First-principles data

r2SCAN run on WRh2Ir in No. 40 finished: EFG Vzz (W) = 7.35 ×10²¹ V/m², EFG asymmetry parameter η at the W site = 0.90
r2SCAN run on Rb2MgH3F in No. 71 finished: EFG Vzz (Rb) = 0.88 ×10²¹ V/m², EFG asymmetry parameter η at the Rb site = 0.63, modulus of the rubidium nuclear quadrupole coupling e²Qq/h = 2.83 MHz, highest NQR transition frequency for Rb = 1.50 MHz, EFG Vzz (Mg) = -1.16 ×10²¹ V/m², EFG asymmetry parameter η at the Mg site = 0.04
r2SCAN run on Sc3Hf4ZrN8 in R-3m finished: EFG Vzz (Sc) = -0.13 ×10²¹ V/m², EFG asymmetry parameter η at the Sc site = 0.57, modulus of the scandium nuclear quadrupole coupling e²Qq/h = 0.693 MHz, highest NQR transition frequency for Sc = 0.143 MHz, EFG Vzz (Zr) = 0.04 ×10²¹ V/m², EFG asymmetry parameter η at the Zr site = 0.00
r2SCAN+rVV10 run on La4SiBi2 in I-42d finished: EFG Vzz (La) = 7.02 ×10²¹ V/m², EFG asymmetry parameter η at the La site = 0.96, modulus of the lanthanum nuclear quadrupole coupling e²Qq/h = 34.9 MHz, highest NQR transition frequency for La = 6.75 MHz, EFG Vzz (Si) = 2.44 ×10²¹ V/m², EFG asymmetry parameter η at the Si site = 0.00
r2SCAN run on W3FeB3 in No. 63 finished: EFG Vzz (Fe) = -2.35 ×10²¹ V/m², EFG asymmetry parameter η at the Fe site = 0.75
r2SCAN run on Sc3NiZn2 in No. 123 finished: EFG Vzz (Ni) = -0.25 ×10²¹ V/m², EFG asymmetry parameter η at the Ni site = 0.00, modulus of the nickel nuclear quadrupole coupling e²Qq/h = 0.993 MHz, highest NQR transition frequency for Ni = 0.497 MHz, EFG Vzz (Zn) = -0.10 ×10²¹ V/m², EFG asymmetry parameter η at the Zn site = 0.00
r2SCAN run on Ba2NdIrO6 in No. 225 finished: EFG Vzz (Ba) = 0.00 ×10²¹ V/m², EFG Vzz (Nd) = 0.00 ×10²¹ V/m², EFG Vzz (Ir) = 0.00 ×10²¹ V/m², EFG Vzz (O) = 5.99 ×10²¹ V/m², EFG asymmetry parameter η at the O site = 0.00, modulus of the oxygen nuclear quadrupole coupling e²Qq/h = 3.71 MHz
r2SCAN+rVV10 run on K3CeSc3Se8 in No. 166 finished: EFG Vzz (K) = -1.69 ×10²¹ V/m², EFG asymmetry parameter η at the K site = 0.54, modulus of the potassium nuclear quadrupole coupling e²Qq/h = 2.47 MHz, highest NQR transition frequency for K = 1.29 MHz, EFG Vzz (Ce) = 5.65 ×10²¹ V/m², EFG asymmetry parameter η at the Ce site = 0.00
r2SCAN run on CsAgPdF6 in P312 finished: EFG Vzz (F) = 20.6 ×10²¹ V/m², EFG asymmetry parameter η at the F site = 0.19
r2SCAN+U run on TlCrMoF6 in No. 15 finished: EFG Vzz (Mo) = 3.91 ×10²¹ V/m², EFG asymmetry parameter η at the Mo site = 0.37, modulus of the molybdenum nuclear quadrupole coupling e²Qq/h = 2.08 MHz, highest NQR transition frequency for Mo = 0.608 MHz
r2SCAN run on Pr2Zn5Pb in No. 63 finished: EFG Vzz (Pb) = -15.8 ×10²¹ V/m², EFG asymmetry parameter η at the Pb site = 0.42
r2SCAN+U run on TlInNpBr6 in No. 102 finished: EFG Vzz (Tl) = -2.37 ×10²¹ V/m², EFG asymmetry parameter η at the Tl site = 0.71, EFG Vzz (In) = -1.48 ×10²¹ V/m², EFG asymmetry parameter η at the In site = 0.85, modulus of the indium nuclear quadrupole coupling e²Qq/h = 27.6 MHz, highest NQR transition frequency for In = 4.31 MHz